crystal & system & method & remark & defect segregation energy with respect to bulk TiSi2 (negative = bound) [eV] \\
\hline
diffusion of the pair of substitutional Sb and a vacancy on Si sites along the coincidence interface of C54 TiSi2(001) with Si-terminated 3C-SiC(111) & interface built from 3 and 7 surface cells respectively, rotated 10.7° relative to each other, SiC strain components 1.6% and 1%, shortest cell edge a and longest c & RPBE & the same calculation in r2SCAN missed its lab check; an idealized interface & -1.89 \\
diffusion of the Ti self-interstitial along the coincidence interface of C54 TiSi2(001) with Ru(0001) & matched at 1:3 surface cells, rotated by 29.9°, Ru strained by 2% and 1.4%, with a the shortest axis and c the longest & PBEsol & the same calculation in r2SCAN missed its lab check; an idealized interface; metastable, as the host can rebuild around the defect; the defect's lowest form includes an antisite, and might come apart & -0.28 \\
diffusion of the interstitial C along the coincidence interface of C54 TiSi2(001) with bcc Ta(110) & matched at 6:15 surface cells, rotated by 10.7°, Ta strained by 1.6% and 0.2%, with a the shortest axis and c the longest & RPBE & the same calculation in r2SCAN missed its lab check; an idealized interface; the defect probably lies lower away from the interface & -3.13 \\